{"compound": "fluorinated α-Al2O3(0001), with 15.3 bridging F per nm², then modified (O replaced by 2 F: 0.7 per nm²)", "system": "recoil ejection of F from the surface, kick along the outward normal to the F atom, which has 1 F-Al bond to the surface and is outermost, 1.37 nm² cell at 0 K", "method": "r²SCAN molecular dynamics", "remark": "not checked against measurements; from the kinematics of one elastic head-on hit from behind, so not a sputtering threshold", "E_min for He ions to deliver the threshold recoil [eV]": 14.2, "E_min for Ne ions to deliver the threshold recoil [eV]": 8.17, "E_min for Ar ions to deliver the threshold recoil [eV]": 9.34, "E_min for Kr ions to deliver the threshold recoil [eV]": 13.5, "E_min for Xe ions to deliver the threshold recoil [eV]": 18.5, "knock-on threshold (incident electron energy) [keV]": 66.4}
{"compound": "H/Si(111) at 1 ML on top Si sites, with an excess of 5.2 H per nm²", "system": "recoil ejection of H from the surface, kick along the outward normal to the H atom, which has 1 H-Si bond to the surface and is outermost, 1.15 nm² cell at 0 K", "method": "r²SCAN molecular dynamics", "remark": "this method missed its lab check on differences between elements' cohesive energies; from the kinematics of one elastic head-on hit from behind, so not a sputtering threshold", "E_min for He ions to deliver the threshold recoil [eV]": 6.50, "E_min for Ne ions to deliver the threshold recoil [eV]": 23.1, "E_min for Ar ions to deliver the threshold recoil [eV]": 43.5, "E_min for Kr ions to deliver the threshold recoil [eV]": 88.9, "E_min for Xe ions to deliver the threshold recoil [eV]": 138, "knock-on threshold (incident electron energy) [keV]": 1.92}
{"compound": "half-monolayer O on W(110), (2×1) structure with O in threefold-coordinated hollow sites", "system": "recoil ejection of W from the surface, kick along the outward normal to the W atom, which has 10 W-W and 1 W-O bonds to the surface and lies 1.20 Å below the highest atom, 1.13 nm² cell at 0 K", "method": "r²SCAN molecular dynamics", "remark": "this method missed its lab check on differences between elements' cohesive energies; the free atom's calculated spin isn't the real one's; it probably has to squeeze past another atom; from the kinematics of one elastic head-on hit from behind, so not a sputtering threshold", "E_min for He ions to deliver the threshold recoil [eV]": 131, "E_min for Ne ions to deliver the threshold recoil [eV]": 30.7, "E_min for Ar ions to deliver the threshold recoil [eV]": 18.6, "E_min for Kr ions to deliver the threshold recoil [eV]": 12.7, "E_min for Xe ions to deliver the threshold recoil [eV]": 11.2, "knock-on threshold (incident electron energy) [keV]": 583}
{"compound": "initially adsorbate-free Cu(110) slab with S added at an areal density of 11.2 nm⁻²", "system": "recoil ejection of S from the surface, kick along the outward normal to the S atom, which has 4 S-Cu bonds to the surface and is outermost, 0.72 nm² cell at 0 K", "method": "r²SCAN molecular dynamics", "remark": "this method missed its lab check on differences between elements' cohesive energies; from the kinematics of one elastic head-on hit from behind, so not a sputtering threshold", "E_min for He ions to deliver the threshold recoil [eV]": 15.7, "E_min for Ne ions to deliver the threshold recoil [eV]": 6.54, "E_min for Ar ions to deliver the threshold recoil [eV]": 6.28, "E_min for Kr ions to deliver the threshold recoil [eV]": 7.75, "E_min for Xe ions to deliver the threshold recoil [eV]": 9.84, "knock-on threshold (incident electron energy) [keV]": 83.8}